crystal	symmetry	system	theory	remark	result
interstitial O near the interface of amorphous ZrO2 on amorphous Al2O3	-	4.4 Å into the amorphous ZrO2 from interface 2, bonded to 2 O + 1 Zr at charge +2, bonded to 3 Zr at charge -2	TASK	one site in one model; the same calculation in HSE06 missed its lab check	effective correlation energy U for defect charge q = +1 0.83 eV; effective correlation energy U for defect charge q = 0 0.78 eV
adsorbate-free GaN(10-10)	-	ordered monolayer of the alcohol C4H10O (R-OH → RO* + H*, R = butyl, H* on a surface anion), 3.04 molecules per nm², 1 per cell	optB88-vdW on rev-vdW-DF2 geometries	not checked against measurements	energy change per molecule on reaction of the gas with the uncoated surface (negative if energy is released) -3.04 eV
zinc-blende Si0.5Ge0.5	-	Ge vacancy defect paired with interstitial H (Vac_{Ge}–H_{i}), an ordered alloy, net spin 1 μB at charge 0 and 0 μB at charge -1	HSE	the same atoms are lower as another defect; the spin is unsure; such values missed their lab check	ħΩ (charge 0, 0/-1 configuration coordinate) 13 meV; relaxation energy in charge state -1, from the equilibrium geometry of charge state 0 0.35 eV; SHR in charge state -1, from the geometry of charge state 0 23; ħΩ (charge -1, 0/-1 configuration coordinate) 15 meV; emission bandwidth at 0 K for electron capture by a center of charge 0 0.07 eV
amorphous InGaZnO_x (In/Ga/Zn molar ratio 5/1/6)	-	O atom (bonded to 2 In and 2 Zn; 3.59 Å from the defect) at interstitial H (charge +1; as a hydroxyl; nearest metals Zn at 2.4 Å, Ga at 2.6 Å, Zn at 2.6 Å, Zn at 2.7 Å and In at 2.8 Å)	LAK on r²SCAN geometries	such values missed their lab check; a learned potential made the glass	NQCC C_Q for ¹⁷O 1.79 MHz
an adatom of As on free-standing monolayer 2H-MoS2	-	-	rev-vdW-DF2	the same atoms are lower as another defect; not checked against measurements	binding energy of the free neutral atom to the sheet (positive if bound) 0.65 eV
Zn/Zr co-substituted AlN in the layered hexagonal phase, kept flat, with cation-site fractions of 16.7% and 16.7%, respectively	-	clamped to the wurtzite phase's (0001) plane at +2% biaxial strain, one quasi-random Al32Zn8Zr8N48 cell	r²SCAN+rVV10	not checked against measurements	total energy difference with respect to the wurtzite-phase film 199.6 meV per formula unit
zinc-blende ZnS	-	La dopant on a Zn site (La_{Zn}), with the pure elements as reservoirs	rev-vdW-DF2 with HSE06 band edges	not converged with the cell's size; not checked against measurements	formation energy ΔEf with the Fermi level at the center of the bandgap -1.23 eV; defect charge state q (EF at midgap) 1 e
hexagonal wurtzite Zn0.67Mg0.33O(0001) slab between the Hf-terminated (111) surfaces of two HfN electrodes shorted together	-	8 cation planes thick, ordered alloy with zigzag chains of the rarer cation, rock-salt HfN strained to fit the film, single domain	r²SCAN+rVV10	not checked against measurements; an interface reacted; carriers spilled into the film in r2SCAN+rVV10, so barriers and fields reflect a pinned band edge, not the interface	zero-field surface-normal polarization of the local structure at mid-thickness (layered hexagonal P6₃/mmc phase taken as P = 0) 79.4 μC cm⁻²; dielectric displacement at the film centre 77.5 μC cm⁻²
zinc-blende boron nitride	-	Be dopant on a B site paired with a B vacancy defect (Be_{B}–Vac_{B}), in its lowest form at each charge	HSE	the spin is unsure; the pair may not be bound; not checked against measurements	(0/-) level relative to the valence band maximum 0.94 eV; d(ET − EV)/dp, 0/-1 level -5 meV/GPa; linear pressure coefficient of E_CBM − ε(0/-1) 8 meV/GPa
reaction Ru(CO)4* → Ru(CO)3* + CO* on Ru/Si-terminated CsCl-type RuSi(110) precovered with 16.5 Ru per nm²	-	0.97 nm² cell	optB88-vdW//rev-vdW-DF2	the same calculation in rev-vdW-DF2 missed its lab check on clean surfaces' barriers; the program warned about an electronic state; the clean surface's value is doubtful; the top lies below the separated reactants or products	TS energy shift, covered minus clean surface, gas-referenced -2.16 eV
O diffusion along the coincident-site Cu(111)/TaN(0001) heterointerface (N-terminated, WC-type TaN)	-	matched at 4:3 surface cells, rotated by 30°, TaN strained by -0.6% and -0.6%	RPBE	the same calculation in r2SCAN missed its lab check; an idealized interface	segregation energy from the energetically most favorable site in bulk copper (negative if exothermic) -0.35 eV
hafnon (hafnium(IV) silicate)	-	antisite Si on the Hf sublattice paired with antisite Si on the Hf sublattice (Si_{Hf}–Si_{Hf}), charge +1, spin 1/2, about C1 symmetry	PBEsol on HSE06 geometries	-	total net spin on hafnium atoms -0.01 electrons; total net spin on oxygen atoms 1.02 electrons; total net spin on silicon atoms -0.01 electrons
the product complex of the gas-phase ligand exchange MoCl4 + Al(C2H5)3 → Mo(C2H5)Cl3 + Al(C2H5)2Cl	-	triplet	PBE0-D3(BJ)//ωB97X-D3(BJ)	not checked against measurements	ΔH_298 with respect to the isolated reactants -184.2 kJ/mol
bare (111)-oriented aluminum surface	-	N atom (bonded to 2 C and Si, and to Al of the surface) of intact adsorbed SiH3(NMe2), coverage 0.91 per nm²	PBEsol ΔSCF on r²SCAN+rVV10 geometries	its lab check passed, but had no case like this	N 1s core-level binding energy relative to EF (calibrated against one experimental peak) 400.28 eV
gaseous Ru(CO)4	-	name: tetracarbonylruthenium	G0W0@ωB97X-D3(BJ)//ωB97X-D3(BJ)	not checked against measurements	binding energy of occupied level 7, counted from the highest, with levels of like energy grouped 16.2 eV; binding energy of occupied level 8, counted from the highest, with levels of like energy grouped 16.6 eV; binding energy of occupied level 9, counted from the highest, with levels of like energy grouped 18.8 eV; binding energy of occupied level 10, counted from the highest, with levels of like energy grouped 19.4 eV; binding energy of occupied level 11, counted from the highest, with levels of like energy grouped 19.6 eV; binding energy of occupied level 12, counted from the highest, with levels of like energy grouped 34.6 eV
reaction CH3* + O* → CH2* + OH* on the Ir(100) surface	-	-	harmonic transition-state theory on r²SCAN+rVV10//rev-vdW-DF2	the same calculation in rev-vdW-DF2 missed its lab check on barriers	common logarithm of the rate constant of the back reaction in s⁻¹ per site, at 300 °C and unit coverages 3.0
SiH2F2 adsorbed on the Si/Ti termination of Ti5Si3(0001)	-	-	optB88-vdW//rev-vdW-DF2	the same calculation in rev-vdW-DF2 missed its lab check; the program warned about an electronic state	energy of adsorption (negative = exothermic) -2.26 eV; reaction energy to form it from the gases HF, SiH4 and H2 -4.85 eV
parallel bilayer of CdI2-type ZnCl2 on GaS with its upper layer shifted 5/6 of the cell's long diagonal from AbbA AbC stacking	-	sites lettered from the bottom, anions in capitals, strained to a common lattice, AbbA BcA is at 1/3	r²SCAN+rVV10	not checked against measurements	stacking energy ΔE referenced to AbbA BcA 33.62 meV per unit cell; vertical distance between the nearest atomic planes of adjacent layers 3.485 Å; potential step ΔV (upper minus lower vacuum) 44.2 mV
gas-phase dissociative ionization e⁻ + GeHEt3 → GeEt3⁺ + H + 2 e⁻	-	-	CCSD(T)//ωB97X-D3(BJ)	not checked against measurements	thermodynamic threshold energy at 0 K 9.77 eV
Si0.75Ge0.25 biaxially strained to match the underlying Si(001) substrate	-	Ge atom (bonded to 4 Si at 2.41 to 2.62 Å; 3.5 Å from the defect's centre; 6.4 Å into the Si0.75Ge0.25 from the other interface) at a Ge vacancy (charge -2; 7.6 Å into the Si0.75Ge0.25 from the interface) in a stack	PBEsol ΔSCF on HSE06 geometries	atoms' shifts narrowly missed their lab check; one small model of the interface	Ge 2p core-level shift (CLS) from the mean binding energy inside the Si0.75Ge0.25 in the absence of the defect -0.74 eV; ΔE_init(Ge 2p) relative to the mean binding energy inside defect-free Si0.75Ge0.25 -0.67 eV; Ge 2p CLS, final-state term (zero at the mean line inside defect-free Si0.75Ge0.25) -0.07 eV
m-hafnium dioxide	-	Ta dopant on a Hf site paired with a Zr dopant on a Hf site (Ta_{Hf}–Zr_{Hf}), charge -1, spin 1, about C1 symmetry, nucleus: O with 2 Hf at 2.00 to 2.08 Å and 1 Ta at 2.12 Å, 2.12 Å from the atom with the most spin	HSE	-	p-orbital spin population in the atom's PAW sphere 0.008 electrons
clean Ge(100)-p(2×2) surface with asymmetric dimers	-	Al atom (in C2H6Al; bonded to 2 C, and to 2 Ge of the surface) of the adsorbed product of the step AlMe3 → AlMe2* + Me*, coverage 0.78 per nm²	PBEsol ΔSCF on r²SCAN+rVV10 geometries	its lab check passed, but had no case like this; its calibration, in a metal, may not carry over; the product may have lower forms	Al 2p3/2 core-level binding energy (CLBE, from the surface's pre-adsorption vacuum level, aligned to one measured peak) 77.22 eV
2H-tungsten(IV) selenide	-	O dopant on a Se site paired with a W vacancy defect (O_{Se}–Vac_{W}), 2H polytype, at the measured lattice, charge -3, Cs symmetry	HSE	-	interatomic distance d_O–W from the defect O, averaged over 2 adjacent W atoms 1.939 Å
polar orthorhombic (Pca21) HfO2 with Al on 6.25% of the cation sites and W on 3.12% of the cation sites	-	stress-free, one quasi-random Hf29Al2WO64 cell	LDA	not checked against measurements	direction-averaged optical permittivity 5.18
amorphous InGaZnO_x (In/Ga/Zn molar ratio 4/1/1)	-	O atom (bonded to 3 In and 1 Zn; 3.79 Å from the defect) at an O vacancy with one H 3.6 Å away (charge -1; as H on metal; the missing O was bonded to 2 In, 1 Ga and 1 Zn; the metals nearest to the vacant site are Zn at 1.8 Å, In at 1.8 Å, Zn at 2.5 Å, In at 2.7 Å and In at 3.5 Å)	LAK on r²SCAN geometries	such values missed their lab check; a learned potential made the glass; it may ionize in a larger cell; metals trap two of the electrons, and in HSE06 such forms are almost never as stable as charge +1; the sign means little, as η is near 1	NQCC C_Q for ¹⁷O 2.63 MHz
amorphous In-Ga mixed oxide with a molar In-to-Ga ratio of 1:5	-	O atom (bonded to 1 In and 2 Ga; 2.82 Å from the defect) at an O vacancy (charge +2; the missing O was bonded to 1 In and 2 Ga; nearest metals Ga at 2.5 Å, In at 2.7 Å, In at 3.4 Å, Ga at 3.6 Å and Ga at 3.7 Å)	r²SCAN	such values missed their lab check; a learned potential made the glass; includes a lasting rearrangement of the glass	NQCC C_Q for ¹⁷O 5.20 MHz; asymmetry parameter of the nuclear quadrupole interaction 0.66
HfC	Fm-3m	Rh migration by the vacancy mechanism, on C's site, paired with a vacancy of C	r²SCAN	this method missed its lab check	extrinsic diffusion activation energy (fixed vacancy concentration) 3.01 eV
one oxygen atom introduced into the amorphous Ru50Zr50 structure	-	mean over cells, without zero-point energy	r²SCAN	not checked against measurements; for H in metallic glasses such barriers are mostly above the measured ones; a learned potential made the glass	permeation activation energy (per atom, referenced to gas-phase triplet O2) -2.92 eV
theta-aluminium oxide	-	Mg dopant on an Al site (Mg_{Al}), charge +1, spin 1, on the Al site with 6 O at a mean 1.93 Å, about Cs symmetry, nucleus: O with 2 Al at 1.73 Å and 1 Mg at 1.94 Å, 2.82 Å from the atom with the most spin	HSE	-	p-orbital spin population in the atom's PAW sphere 0.046 electrons
the gas-phase reaction GaMe2(OAc) → GaMe2 + OAc	-	-	CCSD(T)//PBE0-D3(BJ)	not checked against measurements; the program warned about an electronic state	bond dissociation enthalpy (BDE) at 298 K 499.3 kJ/mol
Hf(NEtMe)4 adsorbed on hydroxylated bixbyite In2O3(111), with 3.4 bridging OH per nm²	-	coverage 0.56 per nm², reacted: HfC12H33N4 (with H from the surface, on O)	RPBE-D3//r²SCAN+rVV10	not checked against measurements; other products may be lower	energy change on reactive adsorption of the gas-phase molecule (negative if exothermic) -1.87 eV
amorphous In-Ga mixed oxide with a molar In-to-Ga ratio of 2:1	-	In atom (bonded to 6 O; 3.34 Å from the defect) at an O vacancy (charge 0; the missing O was bonded to 3 In; nearest metals In at 1.6 Å, In at 1.9 Å, In at 2.3 Å, In at 3.3 Å and In at 3.5 Å)	r²SCAN	not checked against measurements; a learned potential made the glass; with the core hole its sign may differ	In 1s binding energy shift in the initial-state approximation, relative to the In mean in the pristine film -0.03 eV; change in the atom's initial-state In 1s binding energy on introducing the defect -0.01 eV